DFT results

compound	space group	theory	result
MgS	R3m	HSE06	computed smallest direct gap 4.527 eV
Ga$_{4}$Sb$_{3}$As	Cm	r²SCAN	density 5.472 g/cm³; mean distance to the nearest neighbour 2.562 Å; lattice constant a 15.81 Å; lattice constant b 4.244 Å; lattice constant c 7.346 Å; β of the conventional cell 117.7 °